DFT results

## AlAg$_6$ (space group #12)
r2SCAN results
NN Ag–Al separation: 2.82 Å
d$_{NN}$(Ag–Ag): 2.84 Å

## Ni$_{13}$Gd$_3$B$_2$ (space group #191)
r2SCAN results
plasma frequency: 2.91 eV
√⟨v_F²⟩: 2.76 ×10⁵ m/s
bulk resistivity × electron mean free path: 17.9 ×10⁻¹⁶ Ω m²
lowest plasma frequency ω$_p$: 2.71 eV
maximum plasma energy ħω_p: 3.25 eV
product of resistivity and electron mean free path along the most favourable axis: 14.5 ×10⁻¹⁶ Ω m²

## C$_{14}$H$_{13}$NO (space group #7)
HSE06 results
theoretical smallest direct gap: 3.10 eV
bandgap calculated with spin–orbit coupling (SOC): 3.10 eV

## RuCdTl$_2$O$_6$ (space group #146)
r2SCAN results
magnetisation μ$_{0M}$: 0.19 T
spin polarization at the Fermi level: -70 %

## ZnRh$_6$Ni (space group #12)
r2SCAN results
mean Bader charge on nickel atoms: 0.26 e
mean Bader charge on rhodium atoms: -0.13 e
mean Bader charge on zinc atoms: 0.50 e

## Co3PdPt12 (space group P4/mmm)
r2SCAN results
Co 3d PDOS per atom integrated over occupied states: 7.5
barycentre of the filled part of the Co 3d band referenced to the Fermi energy: -2.78 eV
Pd 4d PDOS per atom integrated over occupied states: 9.2
barycentre of the filled part of the Pd 4d band referenced to the Fermi energy: -2.79 eV
Pt 5d PDOS per atom integrated over occupied states: 9.0
barycentre of the filled part of the Pt 5d band referenced to the Fermi energy: -3.54 eV

## C$_{15}$H$_{13}$FN$_2$O (space group #5)
r2SCAN+rVV10 results
formation energy: -0.14 eV/atom

## YbCsCl$_3$ (space group #221)
r2SCAN+rVV10 results
G-modulus: 17.9 GPa
Young's modulus: 45.0 GPa
Poisson ratio: 0.26
crystal density: 4.44 g/cm³
bulk modulus of elasticity: 30.8 GPa
universal anisotropy index A^U: 1.2

## PtSr$_2$O$_3$ (space group #71)
r2SCAN results
dE_g/dP: 11.2 meV/GPa
theoretical band gap volume deformation potential: -1.19 eV
theoretical volume deformation potential of the minimum direct band gap: -2.20 eV
bulk modulus of elasticity: 106 GPa

## Be$_2$RaSi$_2$O$_7$ (space group #31)
r2SCAN results
Si-site V$_{zz}$: 2.48 ×10²¹ V/m²
Si quadrupolar asymmetry parameter η$_Q$: 0.48

## Ni$_2$CrTi$_3$P$_6$O$_{24}$ (space group #146)
r2SCAN+U results
formation energy: -2.57 eV/atom

## RuPdCa$_2$O$_6$ (space group #12)
HSE06 results
theoretical E$_g$ (one spin channel): 1.99 eV

## GaZn$_2$BaP (space group #107)
r2SCAN results
ε$_2$^inter(0.5 eV): 20
ε$_2$^inter(0.75 eV): 17
ε$_2$^inter(1 eV): 18
ε$_2$^inter(1.25 eV): 19
ε$_2$^inter(1.5 eV): 15
ε$_2$^inter(2 eV): 18

## C$_{12}$H$_{25}$NO$_5$ (space group #1)
r2SCAN+rVV10 results
formation energy: -0.42 eV/atom

## MgRuGa (space group I4mm)
r2SCAN results
Ru 4d PDOS per atom integrated over occupied states: 7.8
barycentre of the filled part of the Ru 4d band referenced to the Fermi energy: -1.82 eV
Ga 4s PDOS per atom integrated over occupied states: 1.2
barycentre of the filled part of the Ga 4s band referenced to the Fermi energy: -6.91 eV
Ga 4p PDOS per atom integrated over occupied states: 2.4
barycentre of the filled part of the Ga 4p band referenced to the Fermi energy: -3.27 eV

## C$_{22}$H$_{30}$N$_2$O$_{12}$ (space group #2)
r2SCAN+rVV10 results
mean Bader charge on carbon atoms: 0.42 e
mean Bader charge on hydrogen atoms: 0.27 e
mean Bader charge on oxygen atoms: -1.26 e
mean Bader charge on nitrogen atoms: -1.12 e